At the r²SCAN+rVV10 level, a vacuum-separated Hf0.5Zr0.5O2 (101) slab containing 8 cation planes and constructed from the non-centrosymmetric orthorhombic structure (space group Pca2_1) (polar c axis, alternating Hf/Zr planes, 1 × (O → 2 Cl) per 37 Å² surface cell on each side) (remark: not checked against measurements) shows a ΔE_bulk of the parent phase relative to the m-phase (P21/c) of 38.7 meV per cation.